At the HSE06 on r2SCAN geometries level, a Ga atom (bonded to 4 O; 2.94 Å from the defect) at interstitial H (charge -1; as H on metal; nearest metals In at 1.7 Å, Ga at 2.9 Å, In at 2.9 Å, Ga at 3.4 Å and Ga at 3.5 Å) in a-InGaZnO4 (low density, 5.53 g/cc) (remark: such values missed their lab check; a learned potential made the glass; usually not the lowest form at this charge; includes a lasting rearrangement of the glass) shows a ⁷¹Ga C_Q of 18.3 MHz.

At the transition-state theory on optB88-vdW//r2SCAN+rVV10 level, trimethylamine adsorbed on SiOCH model surface of methylated a-SiO2 (2.8 Si-CH3/nm², 1.4 OH/nm²) (cell footprint 1.45 nm², gas pressure set to 10 Pa) (remark: not checked against measurements; one patch of a glass that a learned potential made; the slab may have a lower form) shows a common logarithm of the fraction of sites occupied by the intact molecule at equilibrium at 250 °C, disregarding reactions of -3.8.

According to harmonic transition-state theory on r2SCAN+rVV10//rev-vdW-DF2, the reaction CCHCCHCHO* + O* → CCHCCHCO* + OH* on the Ru(0001) surface (remark: the same calculation in rev-vdW-DF2 missed its lab check on barriers) has a log10 of the forward rate constant in site⁻¹ s⁻¹ at 200 °C and unit coverages of -3.0, a log10 of the forward rate constant in site⁻¹ s⁻¹ at 300 °C and unit coverages of -0.2, a log10 of the forward rate constant in site⁻¹ s⁻¹ at 400 °C and unit coverages of 1.7 and a log10 of the backward rate constant in site⁻¹ s⁻¹ at 300 °C and unit coverages of 2.7.

According to r2SCAN+rVV10, the reaction Si(SiH3)4(g) → Si(SiH3)3* + SiH3* (dissociative adsorption) at the two atoms of one dimer (bare Si and bare Si) on silicon (001)-2x1 passivated with chlorine except at the sites involved (A_cell = 2.36 nm²) (remark: this method missed its lab check on barriers) has a transition-state energy above the adsorbed reactants of 1.16 eV, an E(TS) − E(separated reactants) of 0.02 eV, an energy barrier in the reverse direction of 2.04 eV and an overall reaction barrier, taken as the largest uphill energy difference from any earlier to any later state of 1.16 eV.